Task: estimate the GGA-PBEsol result for W2TiSi2C5 (R3m) (+3% uniaxial strain along [0001]).
Answer: density of states within about 0.2 eV of the Fermi level 0.359 states/eV per atom, energy relative to the unstrained cell 11.06 meV/atom and uniaxial stress, positive in tension 10.21 GPa

Q: What does r²SCAN give for Cr3N (P6322)?
A: The density of states within about 0.2 eV of the Fermi level is 0.890 states/eV per atom.

Task: estimate the rVV10 result for Ir3Mg (Cmmm, #65).
Answer: density of states within about 0.2 eV of the Fermi level 0.857 states/eV per atom and mean Fermi velocity 4.601 10⁵ m/s

Q: What does LDA give for HfCo4Pt (F-43m)?
A: The density of states within about 0.2 eV of the Fermi level is 1.500 states/eV per atom, the spin polarisation near the Fermi level is -77.07 % and the largest spin moment on one atom is 1.450 μB.

Q: What does GGA-PBEsol give for ScTiAg2 (Pmma) (remark: doubtful)?
A: The density of states within about 0.2 eV of the Fermi level is 1.112 states/eV per atom and the largest spin moment on one atom is 0.655 μB.

Task: estimate the HSE12s result for anti-CdI2-type Ti2O (+1.5% shear, axes [11-20] and [1-100]).
Answer: density of states within about 0.2 eV of the Fermi level 0.255 states/eV per atom, mean Fermi velocity 5.271 10⁵ m/s, energy relative to the unstrained cell 1.112 meV/atom and shear stress 2.117 GPa

Q: What does optB88-vdW give for Hf2RuCu (Fm-3m, #225)?
A: The density of states within about 0.2 eV of the Fermi level is 0.751 states/eV per atom and the mean Fermi velocity is 3.752 10⁵ m/s.

Task: estimate the PBEsol+SOC result for Mg4RhNi (I422, #97) (remark: doubtful).
Answer: density of states within about 0.2 eV of the Fermi level 0.463 states/eV per atom

Q: What does r²SCAN give for Ru2CuAl3 (Cmmm, #65)?
A: The density of states within about 0.2 eV of the Fermi level is 0.299 states/eV per atom.

Q: What does GGA-PBEsol give for Hg2Cu3S3Te2 (R3m)?
A: The density of states within about 0.2 eV of the Fermi level is 0.582 states/eV per atom.

Q: What does N12 give for ScNi4Cd (F-43m, #216) (in the ScNi4Zn lattice)?
A: The density of states within about 0.2 eV of the Fermi level is 0.631 states/eV per atom.

Q: What does GGA-PBEsol give for Ga5AsSb4 (R3m, #160)?
A: The density of states within about 0.2 eV of the Fermi level is 0.035 states/eV per atom, the shear modulus (Hill average) is 31.90 GPa, the Young's modulus (Hill average) is 80.02 GPa, the elastic constant C11 is 101.0 GPa, the elastic constant C12 is 33.81 GPa and the elastic constant C13 is 27.25 GPa.

Q: What does GGA-PBEsol give for La7In (Fm-3m) (+4.5% uniaxial strain along [110])?
A: The density of states within about 0.2 eV of the Fermi level is 1.294 states/eV per atom, the energy relative to the unstrained cell is 8.675 meV/atom and the uniaxial stress, positive in tension is 1.895 GPa.

Q: What does MVS give for Au3Pd2 (Immm, #71)?
A: The density of states within about 0.2 eV of the Fermi level is 0.288 states/eV per atom.

Task: estimate the GGA-PBEsol result for Cu4Si (I4/m, #87) (uniaxially strained by +1.5% along [001]).
Answer: density of states within about 0.2 eV of the Fermi level 0.264 states/eV per atom, energy relative to the unstrained cell 0.941 meV/atom and uniaxial stress, positive in tension 1.731 GPa

Q: What does GGA-PBEsol give for LaCuSi (P63/mmc) (-1.5% uniaxial strain along [11-20])?
A: The density of states within about 0.2 eV of the Fermi level is 0.623 states/eV per atom, the energy relative to the unstrained cell is 2.062 meV/atom and the uniaxial stress, positive in tension is -1.788 GPa.

Task: estimate the r²SCAN-L result for FeCr2S4 (C2/m, #12) (at a pressure of 12 GPa).
Answer: density of states within about 0.2 eV of the Fermi level 0.596 states/eV per atom

Q: What does OFR2 give for ScTaO2 (R3m, #160)?
A: The density of states within about 0.2 eV of the Fermi level is 0.308 states/eV per atom and the mean Fermi velocity is 3.136 10⁵ m/s.

Task: estimate the HISS result for MgAu2Sn (P4/mmm, #123).
Answer: density of states within about 0.2 eV of the Fermi level 0.297 states/eV per atom

Q: What does HISS+SOC give for Ru3Rh (P63/mmc, #194)?
A: The density of states within about 0.2 eV of the Fermi level is 0.682 states/eV per atom.

Q: What does SCAN give for Heusler TiCu2Al (uniaxially strained by +1.5% along [110])?
A: The density of states within about 0.2 eV of the Fermi level is 0.401 states/eV per atom and the mean Fermi velocity is 5.303 10⁵ m/s.

Task: estimate the r²SCAN result for CdCu2Zn4 (I4/mmm, #139) (remark: doubtful: the k-mesh, or the interpolation on it, may be too coarse).
Answer: density of states within about 0.2 eV of the Fermi level 0.280 states/eV per atom

Q: What does HSE06 give for HfCoNiSi2 (I-4m2, #119)?
A: The density of states within about 0.2 eV of the Fermi level is 0.230 states/eV per atom, the spin polarisation near the Fermi level is 14.44 %, the shear modulus (Hill average) is 101.0 GPa, the Young's modulus (Hill average) is 254.7 GPa, the elastic constant C11 is 287.8 GPa and the elastic constant C12 is 108.2 GPa.

Task: estimate the r²SCAN-L result for AlBNP (Pmm2, #25) (ε_biax = -2% in the (010) plane).
Answer: density of states within about 0.2 eV of the Fermi level 0.152 states/eV per atom, mean Fermi velocity 8.792 10⁵ m/s and mean in-plane stress, positive in tension -4.887 GPa